DFT-r2SCAN gives La3RuZn2 in P4/mmm (-2.4% biaxial strain in the (001) plane) a lowest zone-centre optic mode frequency (negative when imaginary) of 43.15 cm^-1.

MACE-MPA-0 (machine-learned potential) predicts that TiAu3 in I4/mmm has an E_f of -0.27 eV/atom.

r2SCAN+D3(BJ) predicts that In2Sc3N5 in C2/m, No. 12 has a volume per atom of 11.8 A^3/atom.

SevenNet-l3i5 (machine-learned potential) gives Cu8Ga in I4/mmm, No. 139 a volume per atom of 12.1 A^3/atom.